When F migration by the interstitial mechanism in MoN (space group Pnma) is calculated with r2SCAN meta-GGA (remark: not checked against measurements; the small cell strains the saddle, raising its energy), the migration energy for three-dimensional diffusion excluding zero-point energy is 2.60 eV and the ZPE-corrected migration barrier for 3D diffusion is 2.57 eV.

We ran RPBE on rescaled r²SCAN geometries on migration of the P interstitial in titanium disilicide (space group Cmcm) (at rest P takes a site of Si and pushes that atom out) (remark: not checked against measurements; the lowest interstitial has a host atom off its site, which may take a high barrier to reach; in the undisturbed crystal it would dissolve less, bind to vacancies more strongly and perhaps move faster; a lower path may have been missed; reaching this path from the most stable site may cost more) and found that its migration energy for three-dimensional diffusion excluding zero-point energy is 1.29 eV and its migration energy E$_{m}$ for three-dimensional diffusion including r2SCAN ZPE is 1.29 eV.